formula & space group & method & magnetization M [μ_B/atom] \\
\hline
ThSnBr6 & P-1 & r²SCAN+rVV10 & 0.00 \\
FeInI4Br & P1 & r²SCAN+U & 0.00 \\
rhombohedral Cs3Cl2 & R-3m, no. 166 & optB86b-vdW & 0.00 \\
Y5Co3C8Cl2 & P1 & PBE & 0.00 \\